First-principles data

GaSe, ultrathin sheet, ε_yy = +3%, other strain components zero, y in-plane and ⊥ shortest lattice vector
functional: r²SCAN+D3(BJ)-ATM
ionization potential: 5.98 eV

orthorhombic GeSi2O6 (C222, No. 21), +2.4% equibiaxial strain in (100)
functional: rigid-ion Morse (force field)
energy relative to the unstrained cell: 10.32 meV/atom
mean in-plane stress, positive in tension: 4.640 GPa

rhombohedral NbBSi2 (R3m, No. 160), (0001) in-plane biaxial strain of +3%, no out-of-plane cell relaxation
functional: WC
density of states within about 0.2 eV of the Fermi level: 0.448 states/eV per atom
mean Fermi velocity: 5.095 10⁵ m/s

monoclinic Zr2PbSi3 (C2/m, No. 12)
functional: rSCAN
density of states within about 0.4 eV of the Fermi level: 0.312 states/eV per atom

orthorhombic Ge3HfO8 (Immm, No. 71), uniaxially strained by -1.5% along [010]
functional: GLLB-SC
mean electron mass: 0.32 electron masses

tetragonal FeCo2Ni (P4/mmm, No. 123)
functional: PBEsol
lowest optical phonon at the zone centre (negative if imaginary): 195.4 cm⁻¹

NbW2Mo (P2/m), -1% biaxial strain in the (001) plane
functional: AM05
volume: 15.7 Å³ per atom

hexagonal ordered Ge1.5Si1.5N4 (P-6, No. 174), uniaxially strained by +1% along [0001]
functional: PET-OMat-S (machine-learned potential)
energy relative to the unstrained cell: 1.460 meV/atom
uniaxial stress, positive in tension: 4.019 GPa

tetragonal In2ZnF4 (I4/mmm, No. 139)
functional: HSE06
computed band gap: 3.42 eV

rhombohedral PtNi5Al2 (R-3m, No. 166), P = 6 GPa
functional: EAM (force field)
volume: 11.9 Å³ per atom

hexagonal BeLa2As2Te (P-6m2, No. 187)
functional: PW91
computed smallest direct gap: 1.566 eV

rhombohedral InAlCdO4 (R3m, No. 160), in the unit cell of InAlZnO4
functional: PBEsol
remark: without LO-TO splitting
top optical phonon: 812 cm⁻¹

rhombohedral Cs4BaBr6 (R-3c, No. 167), uniaxially strained by +3.6% along [11-20]
functional: PBEsol
energy relative to the unstrained cell: 2.504 meV/atom
uniaxial stress, positive in tension: 0.526 GPa

rutile SnO2 (P4_2/mnm, No. 136), +2% equibiaxial strain in (001)
functional: PBEsol
strain normal to the (001) plane: -1.303 %

tetragonal Fe2CoPt2 (I4mm, No. 107)
functional: PET-OMat-S (machine-learned potential)
volume: 13.4 Å³ per atom

monoclinic HfSSe (P2/m, No. 10)
functional: GW (G0W0 from LDA)
computed band gap: 0.91 eV